Q: What does r²SCAN+rVV10 give for the W/o-Hf0.5Zr0.5O2/W stack in short circuit ((001)-oriented Pca2_1 film, (110)-oriented metal) (8 cation planes thick, ordered alloy, bcc W strained to fit the film, abrupt single-domain model, polarization counted from cubic fluorite, with 1/6 O removed for each outermost cation at its top interface, polarized away from the top interface, at the interface that the polarization points away from) (remark: not checked against measurements)?
A: The areal density of contacts from the film's O to the electrode's W is 16.4 per nm², the shortest length of contacts from the film's O to the electrode's W is 2.08 Å, the mean length of contacts from the film's O to the electrode's W is 2.18 Å, the areal density of contacts from the film's Hf to the electrode's W is 15.1 per nm², the shortest length of contacts from the film's Hf to the electrode's W is 2.95 Å and the mean length of contacts from the film's Hf to the electrode's W is 3.50 Å.

Task: estimate the r²SCAN+rVV10//rev-vdW-DF2 result for the reaction Ru(C2H5)Cp(CO)2* → Ru(CH3CH)Cp(CO)2* + H* on Ru(0001) precovered with 10.1 H per nm² (supercell area of 1.59 nm²) (remark: the same calculation in rev-vdW-DF2 missed its lab check on clean surfaces' barriers; the search may have missed a lower arrangement of the layer; further bonds break past the saddle).
Answer: activation barrier from the adsorbed reactant 0.35 eV, energy of the transition state relative to the gas-phase reactant -2.57 eV and energy of the transition state less that on the clean surface, both relative to the gas 0.49 eV

Q: What does rev-vdW-DF2 give for an ordered monolayer of the phosphonic acid C8H19O3P (R-PO(OH)2 → RPO3* + H2, R = octyl) on bare Co(0001) (3.17 molecules per nm², 1 per cell) (remark: not checked against measurements)?
A: The reaction energy per molecule (from the uncoated surface and the gas, negative if favourable) is -1.73 eV, the reaction energy per area (from the uncoated surface and the gas, negative if favourable) is -5.5 eV/nm² and the work function of the uncoated surface is 5.23 eV.

Q: What does r²SCAN+rVV10 give for one Nb atom on free-standing graphene with a four-atom hole (one C and its three neighbours) (where it lands) (remark: the spin state depends on the k-mesh)?
A: The Hirshfeld moment of Nb is 1.28 μB and the net spin moment is 0 μB.

Q: What does PBE0-D3(BJ)//ωB97X-D3(BJ) give for gaseous ReO (name: rhenium monoxide) (remark: the doublet is spin-contaminated, so the true gap may differ much; a ground state's spin is unsure; lacks the spin-orbit correction)?
A: The electronic energy of the doublet relative to the quartet is 0.08 eV.

Q: What does transition-state theory on r²SCAN+rVV10 give for the reaction Si-CH3 + H2 → Si-H + CH4 of one molecule with one Si-CH3 bond in low-k organosilicate glass (SiCOH) with a 1:3 CH3:Si ratio (Si30C10O55H30 supercell) (scissile bond of 1.83 Å chosen to give a low-energy product, attacked Si center bearing 3 O and 1 C, departing C bearing 3 H and 1 Si, angled 110°, 111° and 112° from that bond) (remark: not checked against measurements; the glass is a bond-switching model; other bonds change too; no tunnelling or back reaction)?
A: The log10 of the prefactor in s⁻¹ (including the zero-point term, 25 °C) is 12.0, the log10 of the rate constant in s⁻¹ (once the molecule is beside the bond, 400 °C) is -7.3, the log10 of the rate per bond in s⁻¹ (in equilibrium with the gas at 1 bar, 400 °C) is -14.8, the log10 of the prefactor in s⁻¹ (including the zero-point term, 400 °C) is 11.7, the log10 of the rate constant in s⁻¹ (once the molecule is beside the bond, 900 °C) is 0.6 and the log10 of the rate per bond in s⁻¹ (in equilibrium with the gas at 1 bar, 900 °C) is -5.8.

Task: estimate the hybrid DFT (HSE06) result for the C interstitial at SiO2/4H-SiC interfaces on the two polar faces (4.5 Å inside the a-SiO2 layer, measured from interface 2 with the C-face (000-1) of 4H-SiC, charge +2: bonded to 1 O + 1 Si, charge -2: bonded to 1 O + 2 Si) (remark: one site in one model).
Answer: net spin moment (charge state -2) 0.00 μB, length of the C atom's shortest bond, to O (charge state -2) 1.216 Å and intrinsic atomic orbital (IAO) charge of the C atom (charge state -2) -0.20 e

Task: estimate the r²SCAN-D4//ωB97X-D3(BJ) result for the gas-phase dissociative ionization e⁻ + Y(MeCp)2 → Y(MeCp) + MeCp⁺ + 2 e⁻ (remark: not checked against measurements; a ground state's spin is unsure).
Answer: thermochemical threshold energy at 0 K 12.18 eV

Q: What does rev-vdW-DF2 give for cyclo[CCHCH2CHCHCHCHCH] on Si-terminated IrSi(011) (axes b < a < c)?
A: The shortest bond from adsorbate C to surface Ir is 2.07 Å, the shortest bond from adsorbate C to surface Si is 1.92 Å and the longest C-C bond length within the adsorbate is 1.58 Å.

Q: What does rev-vdW-DF2 give for an ordered monolayer of the thiol C12H26S (R-SH → RS* + H*, R = dodecyl, H* on a surface anion) on bare rutile TiO2(110) (molecular coverage 2.61 nm⁻², 1 per periodic cell) (remark: not checked against measurements; sensitive to the slab's thickness)?
A: The reaction energy per molecule (from the uncoated surface and the gas, negative if favourable) is -1.78 eV and the reaction energy per area (from the uncoated surface and the gas, negative if favourable) is -4.7 eV/nm².

Q: What does harmonic transition-state theory on rev-vdW-DF2 give for the bond-scission step SiI2N(C(CH3)(NCH(CH3)2))(CH(CH3)2)(ad) → I(ad) + SiIN(C(CH3)(NCH(CH3)2))(CH(CH3)2)(ad) on the Si-terminated (111) facet of CoSi2 (remark: this method missed its lab check on barriers)?
A: The log10 of the forward rate constant in s⁻¹ (200 °C) is 12.1, the log10 of the forward rate constant in s⁻¹ (300 °C) is 12.2, the log10 of the forward rate constant in s⁻¹ (400 °C) is 12.3 and the log10 of the backward rate constant in s⁻¹ (300 °C, per site at unit coverages) is 6.2.

Q: What does DFT (r2SCAN) give for a freestanding [111]-oriented nanowire, 1.31 nm in diameter, of Au [Fm-3m] (55 atoms per period) (remark: this method missed its lab check on elements' work functions)?
A: The work function is 5.08 eV.